the Σ3 (110)/(114)[1-10] asymmetric tilt grain boundary in bcc Mo
functional: RPBE
remark: not checked against measurements
work of separation, W_sep: 4.02 J/m2

monoclinic gallium(III) oxide, interstitial phosphorus (P_i) diffusion, path: the lowest for long-range travel along one line, charge +3
functional: DFT-r2SCAN
remark: a rival form or path lies close; not checked against measurements
energy barrier to migration with the cell volume changed hydrostatically by -1.5%: 1.863 eV
energy barrier to migration with the cell volume changed hydrostatically by +1.5%: 2.130 eV
hopping barrier for (001) biaxial strain of -2%: 1.571 eV
hopping barrier for (001) biaxial strain of +2%: 2.449 eV
hopping barrier at ε = -1% under uniaxial stress σ ∥ [100]: 1.968 eV
hopping barrier at ε = +1% under uniaxial stress σ ∥ [100]: 2.025 eV

MgO (magnesia), argon interstitial defect (Ar_i)
functional: DFT-HSE06
remark: the guest may have taken a host atom's site
nearest-neighbor Ar-Mg distance (charge state +2): 2.32 Å

gas-phase reaction Cu(thd) → Cu + thd, thd: 2,2,6,6-tetramethyl-3,5-heptanedionato
functional: PBE0-D3(BJ)
reactant Cu-O distance to the leaving group: 1.872 Å
total Wiberg-Mayer bond index to the leaving ligand: 0.59
Bader charge of the leaving ligand in the reactant: -0.69 e
bond snapping energy (electronic, unrelaxed fragments): 383 kJ mol⁻¹

gaseous WF2Cl2, name: dichlorodifluorotungsten
functional: ωB97X-D3(BJ)
center-to-ligand W-F separation: 1.864 Å
center-to-ligand W-Cl separation: 2.255 Å
angle subtended at W by two Cl atoms: 102 deg
Cl–W–F angle: 110 deg
angle subtended at W by two F atoms: 114 deg

bare amorphous InGaZnO4, surface Zn atom (bonded to 3 O, and to N of the adsorbate; 1.6 Å below the adsorbate-free surface's top heavy atom) beside reacted SiH3(NMe2) (split into C2H8NSi (on O and Zn) and H (on Ga)), coverage 0.86 per nm²
functional: r2SCAN on r2SCAN+rVV10 geometries
remark: one small patch, and a learned potential made the glass; other products may be lower
ground-state Bader charge of Zn: 1.28 e
net Bader charge of the core-ionized zinc atom, core-hole charge included: 1.86 e

RuAl(110) (clean surface), surface Ru atom (bonded to 6 Al and 4 Ru, and to F of the adsorbate; level with the adsorbate-free surface's top heavy atom) beside reacted HF (split into F (on Al and Ru) and H (on Ru)), coverage = 1.00/nm2
functional: PBEsol ΔSCF on r2SCAN+rVV10 geometries
remark: its lab check passed, but had no case like this; other products may be lower
ΔBE(Ru 3d5/2) vs. the substrate peak: -0.14 eV

an O vacancy near the interface of SiO2 on the polar faces of 4H-SiC, 3.5 Å into the amorphous SiO2 from interface 1, the Si face, (0001), of 4H-SiC against SiO2, total charge 0, reaction: Si-Si + H2 → Si-H + H-Si
functional: RPBE + transition-state theory with a kT/h prefactor
remark: one path at one site in one model; not checked against measurements
log10 kf (kf in s⁻¹, ZPE-corrected) at 125 °C: -10.1
log10 kf (kf in s⁻¹, ZPE-corrected) at 400 °C: -0.4
log10 kr (s⁻¹, ZPE-corrected, T = 125 °C): -19.5
log10 kr (s⁻¹, ZPE-corrected, T = 400 °C): -6.0